Calculated properties

Within DFT (r2SCAN), the H-doped Σ11(113)[1-10] symmetric tilt grain boundary in bcc Mo (1.01 solute atoms/nm²) (remark: this method missed its lab check) is found to have a segregation energy at the most stable site, relative to the most stable site in bulk Mo (negative = bound) of -0.93 eV.